DFT results

When oxygen adatom on the clean InAs (110) surface (coverage 0.64 per nm²) is calculated with r2SCAN+rVV10 (remark: a bond of the surface opens), the shortest O-In bond length between adsorbate and surface is 2.03 Å and the shortest O-As bond length between adsorbate and surface is 1.77 Å.

When a silicon monovacancy in β-Si₃N₄ (charge -1, spin 1/2, about C1 symmetry, nucleus: N with 2 Si at 1.69 Å, with the most spin) is calculated with DD-PBE0 on HSE06 geometries, the ¹⁴N isotropic hyperfine coupling constant is 32.7 MHz, the ¹⁴N anisotropic hyperfine constant b (A∥ = a + 2b) is 37.0 MHz, the ¹⁴N nuclear quadrupole coupling constant is 5.45 MHz and the net unpaired spin inside the atomic Voronoi polyhedron is 0.798 electrons.